Calculated properties

scandium aluminate (R3c)
functional: r2SCAN meta-GGA
theoretical density: 4.08 g/cc
E_compound − E_competing phases: 54 meV/atom
cohesive energy (E_coh): 6.76 eV/atom
experiment: ScAlO3 (perovskite, Pnma): density 4.28 g/cm³

TiGeSi2O8 (P-4m2)
functional: r2SCAN+rVV10
theoretical density: 3.61 g/cc
cohesive energy (E_coh): 6.03 eV/atom

CsFe(CN)3 (Fm-3m)
functional: r2SCAN+rVV10
theoretical density: 3.26 g/cc
cohesive energy (E_coh): 5.59 eV/atom

body-centered cubic tantalum
functional: r2SCAN meta-GGA
theoretical density: 16.65 g/cc
E_compound − E_competing phases: 9 meV/atom
cohesive energy (E_coh): 7.96 eV/atom
total density of states (TDOS) at EF: 1.23 per eV per atom
experiment: density 16600 kg/m³ (at STP), cohesive energy 8.02 eV per atom (sublimation energy)

HoPtSn (P-62m)
functional: r2SCAN meta-GGA
theoretical density: 12.42 g/cc
E_compound − E_competing phases: -154 meV/atom
total density of states (TDOS) at EF: 0.28 per eV per atom

Sc2In2Ti3N4 (R-3m)
functional: r2SCAN meta-GGA
theoretical density: 5.97 g/cc
E_compound − E_competing phases: 61 meV/atom
cohesive energy (E_coh): 5.73 eV/atom
total density of states (TDOS) at EF: 0.43 per eV per atom

beta-lead phosphate
functional: r2SCAN meta-GGA
theoretical density: 7.62 g/cc
E_compound − E_competing phases: 15 meV/atom
cohesive energy (E_coh): 4.97 eV/atom
experiment: Pb3(PO4)2 (low-temperature monoclinic, C2/c): density 7.38 g/cm³ (single crystal, directly measured density)

CsNa4LaO4 (P-3m1)
functional: r2SCAN meta-GGA
theoretical density: 3.94 g/cc
cohesive energy (E_coh): 3.81 eV/atom